[B2GP-PLYP-D3(BJ)//ωB97X-D3(BJ)] gaseous Ru(CO)(NH3), name: ammine(carbonyl)ruthenium (remark: not checked against measurements; a ground state's spin is unsure): adiabatic ionisation potential (AIP) = 6.76 eV
[transition-state theory on r2SCAN+rVV10] amorphous TiO2 with 4.1×10¹⁴ OH/cm², (1-ethyl-1,4-cyclohexadiene)(ethylbenzene)ruthenium adsorbed, 1.46 nm² cell, gas at 10 Pa (remark: not checked against measurements; crowded by its periodic images; one patch of a glass that a learned potential made): log10 of the fractional coverage of physisorbed or chemisorbed intact molecules in equilibrium with the gas at 250 °C, not counting reactions = -1.7
[scalar-relativistic PBE0] isolated neutral Co–Au diatomic system, lowest electronic state found, classical scattering by the repulsive part of the potential, by centre-of-mass energy (remark: not checked against measurements): momentum-transfer cross section at 100 eV = 4.41 Å², momentum-transfer cross section at 300 eV = 2.81 Å², momentum-transfer cross section at 1000 eV = 1.61 Å², momentum-transfer cross section at 3000 eV = 0.904 Å²
[r2SCAN+rVV10] a-C:H network whose H atomic fraction is 36% (represented by C96H54), reaction C=C + HF → C(F)-CH of one molecule with one C=C bond, at one 1.34 Å bond picked for a low transition state, with the attacked C bonded to 3 C, and the double bond's other C to 1 H and 2 C at angles of 116° and 128° to the bond, in the product (remark: the glass is a bond-switching model): Bader charge on C at the site of attack = 0.46 e, Bader charge of the double bond's other C = 0.00 e, q_Bader(F of the molecule) = -0.66 e, Bader charge on the transferred H atom = 0.06 e